Computed values

Formula, Space group, Case, Theory, Remark, Energy difference ΔE with respect to the P3m1 arrangement having 33% dissimilar-atom pairs [meV per atom]
hexagonal MgZn2O3, No. 186, -, MACE-MPA-0+D3(BJ) (machine-learned potential), -, 1.228
In2GaAs3, P63mc, -, SCAN, doubtful: it includes the strain energy of another functional's geometry, -0.088
trigonal InGaAlP3, No. 156, "17% unlike-species pairs, P3m1 ordering", GFN1-xTB (tight binding), -, 12.15
trigonal ordered Ga0.5Al0.5N, No. 156, "50% unlike-species pairs, P3m1 ordering", PBEsol, -, 1.107
rhombohedral ordered Sn0.25Si0.25Ge0.5, No. 160, -, GFN1-xTB (tight binding), -, -12.88